DFT results

diffusion of Al along the Cu(111)–Ti(0001) coincidence boundary, 4:3 surface cells in registry, relative rotation 30°, titanium strained by -0.6% and -0.6% by RPBE (remark: the same calculation in r2SCAN missed its lab check; an idealized interface) → migration barrier of the pair of substitutional Al and a vacancy on Cu sites (along [-101]) 0.70 eV, migration barrier of the pair of substitutional Al and a vacancy on Cu sites (along [1-21]) 0.70 eV
Al diffusion along the coincidence interface of Cu(111) with Ta-terminated trigonal Ta2N(0001), periodic interface cell with 13:9 surface cells, 13.9° between the lattices, Ta2N strain -1.2% × -1.2% by DFT-PBEsol (remark: the same calculation in r2SCAN missed its lab check; an idealized interface) → migration barrier of the pair of substitutional Al and a vacancy on Cu sites (along [-101]) 1.32 eV, migration barrier of the pair of substitutional Al and a vacancy on Cu sites (along [1-21]) 1.32 eV